Calculated properties

LiInS₂ in P3m1 by DFT-LDA -> elastic stiffness constant C13 23.78 GPa, elastic stiffness constant C33 60.12 GPa, elastic stiffness constant C44 11.32 GPa
BeZn3S4 in P3m1 by GGA-PBEsol -> elastic stiffness constant C13 47.78 GPa, elastic stiffness constant C33 169.7 GPa, elastic stiffness constant C44 32.16 GPa, ν_VRH 0.301, isotropic aggregate V_P 5.863 km/s, S-wave velocity of the polycrystalline material 3.129 km/s